Simulation summary

- a-HfO2 functionalized with OH at 6.7 groups/nm², surface Hf atom (bonded to 6 O, and to Cl of the adsorbate; 3.2 Å below the adsorbate-free surface's top heavy atom) beside reacted SiMeCl3 (split into CH3Cl2Si (on O) and Cl (on Hf)), coverage 0.84 per nm²: PBEsol ΔSCF on r2SCAN+rVV10 geometries (remark: its lab check passed, but had no case like this; one small patch, and a learned potential made the glass; other products may be lower; less sure for a transition metal in a compound) Hf 4f7/2 BE shift from the substrate signal 0.25 eV